First-principles data

According to DFT (r2SCAN), LiBeRuO4 (Pnma, orthorhombic) has a total magnetic moment per atom of 0.0 μB/atom.
At the DFT (r2SCAN) level, MnFeS2 (Pmn21) shows a total magnetic moment per atom of 0.0 μB/atom.
According to r2SCAN+rVV10, TlAl2AsO6 (Cmcm, orthorhombic) has a total magnetic moment per atom of 0.0 μB/atom.
At the DFT (r2SCAN) level, Ca(O2)2 (I41/amd, tetragonal) shows a total magnetic moment per atom of 0.0 μB/atom.